DFT results

amorphous InGaZnO4, O atom (bonded to 3 In and 1 Zn; 2.76 Å from the defect) at an O vacancy holding two H (charge 0; as two H on metals; the missing O was bonded to 3 In and 1 Zn; nearest metals In at 2.1 Å, In at 2.3 Å, Zn at 2.3 Å, In at 2.4 Å and Zn at 2.9 Å) by DFT-r2SCAN (remark: such values missed their lab check; a learned potential made the glass; includes a lasting rearrangement of the glass) → nuclear quadrupole coupling constant C_Q of ¹⁷O 1.57 MHz, η (EFG) 0.54